{"formula": "C2Br3N", "sg": "Cmc2_1, #36", "case": "at 3 GPa", "xc": "HSE06+D3", "density [g/cm³]": 3.726, "mean distance to the nearest neighbour [Å]": 1.588, "mean distance from the Br site to its first shell of neighbours [Å]": 1.926}
{"formula": "C22H12N2O2S", "sg": "P-1", "xc": "rVV10", "remark": "doubtful", "hole mass (harmonic mean over directions) [m_e]": 6.104}
{"formula": "MnPtCu2", "sg": "P4/mmm", "case": "at 2.5 GPa", "xc": "LDA", "orbital moment of the most magnetic element [μB]": 0.020}
{"formula": "Mg2MnN3", "sg": "P-1", "xc": "PET-OMat-S (machine-learned potential)", "bulk modulus [GPa]": 80}
{"formula": "Sr2SeI2", "sg": "R-3m, #166", "case": "on the lattice of Sr2TeI2", "xc": "PBEsol+D3(BJ)", "bulk modulus [GPa]": 12}
{"formula": "Hg2Sn2AsSb3", "sg": "P1", "xc": "PBEsol", "volume [Å³/atom]": 32.8}
{"formula": "Nb-Co compound Nb8Co", "sg": "I4/mmm, #139", "xc": "PBEsol", "volume [Å³/atom]": 16.6}
{"formula": "sodium lithium cobalt sulfide (NaLiCoS2)", "sg": "Cm, #8", "xc": "evGW@r2SCAN", "computed band gap [eV]": 3.57}
{"formula": "yttrium niobium selenide (YNbSe4)", "sg": "C2/c, #15", "xc": "MACE-MPA-0 (machine-learned potential)", "shear modulus (Hill average) [GPa]": 9.23, "Young's modulus (Hill average) [GPa]": 26.01, "Poisson's ratio (Hill average)": 0.409, "longitudinal speed of sound in a polycrystal [km/s]": 3.317, "transverse speed of sound in a polycrystal [km/s]": 1.300, "elastic Debye temperature [K]": 149.6}
{"formula": "iron palladium phosphide (FePdP)", "sg": "P4/nmm, #129", "xc": "r²SCAN", "density of states within about 0.2 eV of the Fermi level [states/eV per atom]": 0.574, "largest spin moment on one atom [μB]": 1.048}
{"formula": "Zr-In compound Zr3In2", "sg": "R-3m, #166", "xc": "PET-OMat-S (machine-learned potential)", "volume [Å³/atom]": 22.7}
{"formula": "eta-AuSn4", "sg": "Ccce, #68", "case": "+3.6% uniaxial strain along [100]", "xc": "MS-B86bl", "density of states within about 0.2 eV of the Fermi level [states/eV per atom]": 0.470}
{"formula": "CF2OS", "sg": "P2_1/c, #14", "xc": "rVV10", "mean electron mass [m_e]": 3.40}
{"formula": "C6H20Cl2N2O10", "sg": "C2/c", "case": "at 1.5 GPa", "xc": "rVV10", "computed band gap [eV]": 5.63}
{"formula": "ruthenium antimonide (Ru2Sb3)", "sg": "R-3c, #167", "case": "on the lattice of Fe2Sb3", "xc": "HSE12", "density of states within about 0.2 eV of the Fermi level [states/eV per atom]": 0.432}
{"formula": "sodium aluminum arsenide (Na2Al2As3)", "sg": "P2_1/c, #14", "case": "+1.2% biaxial strain in the (010) plane", "xc": "HSE06", "longest distance from Al to its first shell of neighbours [Å]": 2.577, "strain normal to the (010) plane [%]": -0.525}
{"formula": "Mo3Al3Co2", "sg": "Pmm2", "xc": "PBEsol", "density [g/cm³]": 7.341, "mean distance to the nearest neighbour [Å]": 2.525, "lattice constant a [Å]": 2.677, "lattice constant b [Å]": 4.476, "lattice constant c [Å]": 9.188, "mean distance from the Al site to its 12 nearest neighbours [Å]": 2.699}
{"formula": "Hf2SnSe3Te3", "sg": "P3m1", "xc": "HSE06+D3(BJ)", "remark": "doubtful: it includes the strain energy of another functional's geometry", "energy of formation [eV/atom]": -0.93}
{"formula": "nickel selenide (Ni3Se2)", "sg": "Cmcm, #63", "xc": "PBEsol", "density of states within about 0.2 eV of the Fermi level [states/eV per atom]": 0.778}
{"formula": "Ga4AlBN4Sb2", "sg": "Cm, #8", "xc": "r²SCAN", "energy of formation [eV/atom]": -0.11}
{"formula": "Fe-Ni-Cd compound FeNi4Cd3", "sg": "P4/mmm, #123", "case": "on the lattice of FeNi4Zn3", "xc": "PBEsol", "density of states within about 0.2 eV of the Fermi level [states/eV per atom]": 0.546, "spin polarisation near the Fermi level [%]": -29.84, "largest spin moment on one atom [μB]": 2.377}
{"formula": "PdCu2Al", "sg": "P4/mmm", "xc": "MACE-MPA-0 (machine-learned potential)", "remark": "without LO-TO splitting", "top optical phonon [cm-1]": 267}
{"formula": "silver gold germanide (AgAu3Ge)", "sg": "C2/c, #15", "case": "on the lattice of AgAu3Sn", "xc": "PBEsol", "density of states within about 0.2 eV of the Fermi level [states/eV per atom]": 0.303}
{"formula": "La-Zn-Ag-Ga compound La4ZnAg2Ga", "sg": "R3m, #160", "case": "R3m order with 75% unlike pairs", "xc": "r²SCAN", "density [g/cm³]": 6.893, "mean distance to the nearest neighbour [Å]": 3.252, "lattice constant a [Å]": 5.360, "lattice constant c [Å]": 52.66}
{"formula": "Li2SiSeO6", "sg": "R3, #146", "case": "on the lattice of Li2SiTeO6", "xc": "PBE0+SOC", "computed band gap [eV]": 5.44}
{"formula": "Hf3Ti2In3", "sg": "Immm", "xc": "PET-MAD-S 1.6 (machine-learned potential)", "remark": "without LO-TO splitting", "top optical phonon [cm-1]": 225}
{"formula": "PbSnTeSe", "sg": "Pmm2, #25", "case": "-1.5% uniaxial strain along [100], other dimensions held", "xc": "PBEsol", "energy relative to the unstrained cell [meV/atom]": 1.741, "uniaxial stress, positive in tension [GPa]": -1.162}
{"formula": "CuBGeS4", "sg": "I-4, #82", "xc": "PBEsol", "volume [Å³/atom]": 17.5}
{"formula": "Mn-Ga-Al compound Mn5Ga2Al", "sg": "I4/mmm, #139", "xc": "HISS", "remark": "not the ground state", "computed band gap [eV]": 0.00}
{"formula": "Mn2CN2O2", "sg": "C2/m", "xc": "mTASK", "net moment [μB/atom]": 0.00}
{"formula": "Ir-Co-Ag compound IrCo5Ag2", "sg": "Amm2, #38", "xc": "HISS", "density of states within about 0.2 eV of the Fermi level [states/eV per atom]": 0.321, "spin polarisation near the Fermi level [%]": -40.79, "largest spin moment on one atom [μB]": 2.099}
{"formula": "Mo2IrCu2Pt3", "sg": "Pmm2", "xc": "PBEsol", "energy of formation [eV/atom]": -0.12}